ωB97M-V//ωB97X-D3(BJ) run on gaseous GeH3(OiPr), name: isopropoxygermane (remark: not checked against measurements) finished: vertical ionization energy = 9.78 eV, adiabatic ionization energy = 9.20 eV
CCSD(T)//ωB97X-D3(BJ) run on gas-phase dissociative ionization e⁻ + NiCpH → NiCp⁺ + H + 2 e⁻ (remark: not checked against measurements) finished: thermochemical threshold energy at 0 K = 9.69 eV
PBEsol on r2SCAN+rVV10 geometries run on perovskite SrTiO3 with 4 Ca for Sr in 8 formula units, one quasi-random cell, (001) film at -2% biaxial strain, space group P42mc, pseudocubic axes a ≤ b (remark: not checked against measurements; for one orientation of the dopants) finished: mean Born effective charge of Sr along a = 2.45 e, mean Born effective charge of Sr along b = 2.45 e, mean Born effective charge of Sr along c = 2.77 e, mean Born effective charge of Ca along a = 2.59 e, mean Born effective charge of Ca along b = 2.59 e, mean Born effective charge of Ca along c = 2.51 e
r2SCAN+rVV10 run on Ru (0001), bare, tetrakis(dimethylamido)hafnium adsorbed on a full inhibitor layer of methanethiol (bound by MeSH → CH3S* + ½ H2; 6.3 per nm²), less one molecule per cell,, lateral cell area: 1.57 nm² (remark: the inhibitors move aside, over an unknown barrier) finished: shortest distance from the molecule's Hf to an inhibitor's S = 2.94 Å, height of the precursor's Hf above the undisturbed layer's top heavy atom = 1.0 Å, net Bader charge of the adsorbed molecule = 0.06 e
r2SCAN run on amorphous InGaZnO4, In atom (bonded to 5 O; to 6 O without the defect; 2.29 Å from the defect) at an O vacancy (charge +2; the missing O was bonded to 2 In and 2 Zn; nearest metals Zn at 2.2 Å, In at 2.3 Å, In at 2.4 Å, Zn at 2.5 Å and Zn at 3.4 Å) (remark: such values missed their lab check, which had only other elements; a learned potential made the glass) finished: quadrupole coupling C_Q of ¹¹⁵In = -212 MHz, field-gradient asymmetry η = 0.77
r2SCAN+rVV10 run on a free-standing (101) film of 8 cation layers cut from polar orthorhombic (Pca21) HfO2, polar axis c, at +3% biaxial strain, with 1 × (OH⁻ added on the positive face and H⁺ added on the negative face) per 39 Å² cell (remark: not checked against measurements) finished: surface energy (mean of both faces, relative to the equally strained crystal and free H2O at 0 K) = 1.53 J/m2, energy relative to the bulk monoclinic (P21/c) phase without strain and free H2O at 0 K = 576.2 meV per cation, energy of the equally strained crystal that it was cut from relative to the bulk monoclinic (P21/c) phase without strain = 114.6 meV per cation, energy change from the bare film (per pair of charges put on the faces, taking up H2O, negative if favorable) = -2.904 eV
ωB97M-V//r2SCAN+rVV10 run on H2S adsorbed on bare Ge(100), with buckled dimers (p(2×2)), coverage 0.78 per nm², intact (remark: the same calculation in r2SCAN+rVV10 missed its lab check) finished: adsorption energy (negative if bound) = -0.77 eV
HSE06+rVV10 on r2SCAN+rVV10 geometries run on Sb single atom on freestanding graphene with a V6 hole (one C6 ring removed) edged by 6 substitutional O atoms (remark: not checked against measurements; assumes that the spin changes freely) finished: barrier to pass through the sheet from where it lands = 1.54 eV
r2SCAN+rVV10//rev-vdW-DF2 run on Cu(111): cyclo[CH(O)CHCHCHCHCHCHCH]* → cyclo[CHCHCHCHCHCHCHCH]* + O* (remark: the same calculation in rev-vdW-DF2 missed its lab check) finished: activation barrier from the adsorbed reactant = 0.49 eV
r2SCAN run on amorphous In-Ga-Zn oxide (In:Ga:Zn = 2:3:1), O atom (bonded to 3 In and 1 Zn; 3.15 Å from the defect) at an O vacancy (charge 0; the missing O was bonded to 2 In, 1 Ga and 1 Zn; nearest metals Ga at 1.6 Å, In at 1.7 Å, Zn at 2.1 Å, In at 2.5 Å and In at 3.5 Å) (remark: such values missed their lab check; a learned potential made the glass) finished: quadrupole coupling C_Q of ¹⁷O = 2.42 MHz, field-gradient asymmetry η = 0.47
HSE06 on r2SCAN geometries run on amorphous Ga-Zn oxide (Ga:Zn = 1:1), O atom (bonded to 2 Ga and 2 Zn; to 2 Ga and 1 Zn without the defect; 2.69 Å from the defect) at an O vacancy (charge +2; the missing O was bonded to 1 Ga and 3 Zn; nearest metals Zn at 2.0 Å, Zn at 2.3 Å, Zn at 2.5 Å, Ga at 3.2 Å and Ga at 3.2 Å) (remark: such values missed their lab check; a learned potential made the glass; includes a lasting rearrangement of the glass) finished: quadrupole coupling C_Q of ¹⁷O = 3.02 MHz
HSE06 run on oxygen atom at a regular site near the amorphous HfO2/amorphous In3GaZn2O8 interface, 3.4 Å into the amorphous HfO2 from interface 2, total charge +1, reaction: O-H → H on another O, sought towards the channel's middle (remark: one path at one site in one model; the products have a lower arrangement; not checked against measurements) finished: reverse barrier = 0.25 eV, reaction energy (final less initial state) = 0.00 eV
ωB97M(2)//PBE0-D3(BJ) run on gas-phase reaction [GeI2]2 → 2 GeI2 (remark: not checked against measurements) finished: dissociation enthalpy at 298 K = 89.8 kJ/mol
transition-state theory on optB88-vdW//r2SCAN+rVV10 run on β-Si3N4(0001) with 6.0 OH/nm² and 6.0 NH/nm², MoO2Cl2 adsorbed on a full inhibitor layer of (dimethylamino)trimethylsilane (bound by SiMe3(NMe2) + H* → SiC3H9* + C2H7N; 2.0 per nm²), less one molecule per cell,, in-plane cell area 1.50 nm², pressure of the gas 10 Pa (remark: not checked against measurements; the slab has a lower form; with estimated vibrations) finished: log10 of the equilibrium fractional coverage by the intact molecule, ignoring reactions (400 °C) = -7.1
a collision-limit estimate on ωB97M-V//PBE0-D3(BJ) run on gas-phase reaction PH2(SH) → PH2 + SH (remark: not checked against measurements) finished: log10 of an upper bound on the high-pressure rate constant in s⁻¹ (200 °C) = -13.8, log10 of an upper bound on the high-pressure rate constant in s⁻¹ (300 °C) = -8.4, log10 of an upper bound on the high-pressure rate constant in s⁻¹ (400 °C) = -4.6
RPBE on rescaled PBEsol geometries run on platinum in Fm-3m, free-standing 2.94 nm thick (111) film, 13-atomic-layer film with current flowing along [1-21] at 300 K (remark: not checked against measurements) finished: ballistic conductance per width (Fermi level shifted by -0.2 eV) = 66.7 G₀/nm, ballistic conductance per width (Fermi level shifted by -0.1 eV) = 69.8 G₀/nm, ballistic conductance per width (Fermi level shifted by +0.1 eV) = 54.8 G₀/nm, ballistic conductance per width (Fermi level shifted by +0.2 eV) = 45.0 G₀/nm
rev-vdW-DF2 run on Si(110) covered with hydrogen except at the reacting site, band of the rock of SbH2 bonded to Si (one mode per cell) at the reacting site after the step SbH3(g) → SbH2* + H* (at two bonded surface atoms (bare Si and bare Si)), lateral cell size 1.3 nm² (remark: not checked against measurements; the product may have lower forms) finished: infrared intensity (per cell, field normal to the surface) = 1.1 km/mol
HSE06 run on O interstitial in an amorphous In-Zn mixed oxide (In:Zn = 1:1 by moles of metal), at a site where it rests at charge 0 as a peroxide ion, with O bonded to Zn at 1.98 Å, Zn at 2.10 Å, In at 2.62 Å, and O bonded to Zn at 2.03 Å, In at 2.11 Å, Fermi level at the conduction band minimum, against ½O2 (remark: a learned potential made the glass; not checked against measurements, and a related check on crystals missed; a single hole may be bound too weakly; one site in one model) finished: formation energy (charge -1) = 1.00 eV
rev-vdW-DF2//r2SCAN+rVV10 run on WCl6 adsorbed on hydroxylated monoclinic ZrO2(-111), with 4.5 bridging OH per nm², coverage 0.75 per nm², intact (remark: not checked against measurements; at best metastable, as a reacted form is lower in r2SCAN+rVV10; a bond of the surface opens) finished: adsorption energy (negative if bound) = -1.21 eV
rev-vdW-DF2 run on surface dissociation step Ti(NH2)I* + * → Ti(NH2)* + I* on N/Ti-terminated TiN(100) finished: Ti-I distance in the transition state (breaking bond) = 4.59 Å, magnitude of the transition state's imaginary frequency (rigid slab) = 38 cm-1, net Bader charge on the adsorbate in the transition state = -0.26 e, zero-point correction to the forward barrier = -0.02 eV
ωB97M-V//ωB97X-D3(BJ) run on electron-induced heterolytic cleavage CFCl2 → CCl2⁺ + F⁻ in the gas phase (remark: not checked against measurements) finished: thermochemical threshold energy at 0 K = 9.98 eV
r2SCAN+rVV10 run on hydroxylated α-Al2O3(0001) with a bridging OH density of 15.3 nm⁻², gain peak (mostly the O-H stretch of OH bonded to two Al and Hf) in the infrared difference spectrum (after less before, reacting groups only, field normal to the surface, 20 cm-1 line width) of the step O-H* + Hf(OMe)4 → O-Hf(OMe)3* + MeOH, lateral cell size 1.4 nm² (remark: such values missed their lab check in r2SCAN+rVV10; the product may have lower forms) finished: harmonic wavenumber = 3710 cm-1
binary-encounter-Bethe (BEB) theory on Hartree-Fock orbitals with an ωB97M-V threshold run on gaseous CF3SH, name: trifluoromethanethiol (remark: not checked against measurements) finished: electron-impact ionization rate coefficient (Maxwellian electrons, kT = 2 eV) = 8.5e-17 m³/s, electron-impact ionization rate coefficient (Maxwellian electrons, kT = 3 eV) = 8e-16 m³/s, electron-impact ionization rate coefficient (Maxwellian electrons, kT = 5 eV) = 6e-15 m³/s, electron-impact ionization rate coefficient (Maxwellian electrons, kT = 10 eV) = 3.8e-14 m³/s
rev-vdW-DF2 run on Ir(CH3C(O)CC(CH3)O)(acac)2 adsorbed on Ir(111) precovered with 15.5 Si per nm², 1.61 nm² cell, acac: acetylacetonate (remark: this method missed its lab check on clean surfaces; an adsorbed state may be short-lived) finished: formation energy (against Ir(s), CH4(g), H2O(g) and H2(g)) = 14.94 eV